compound & symmetry & case & method & net p spin on the atom (in its PAW sphere) [electrons] \\
\hline
monoclinic HfO$_{2}$ & #14 & Co interstitial, charge 0, spin 1/2, about C1 symmetry, nucleus: O with 1 Co at 1.98 Å and 4 Hf at 2.17 to 2.32 Å, 1.98 Å from the atom with the most spin & HSE06 hybrid DFT & -0.003 \\
sapphire (Al$_{2}$O$_{3}$) & - & C replacing Al, charge 0, spin 1/2, about C3 symmetry, nucleus: O with 1 C at 1.40 Å and 3 Al at 1.95 to 2.19 Å, 1.4 Å from the atom with the most spin, mean of 3 alike & HSE06 hybrid DFT & 0.033 \\
α-quartz SiO$_{2}$ & - & complex formed by C replacing O and P replacing Si, charge +1, spin 1, about C1 symmetry, nucleus: O with 1 P at 1.53 Å and 1 Si at 1.66 Å, 2.64 Å from the atom with the most spin & HSE06 hybrid DFT & 0.026 \\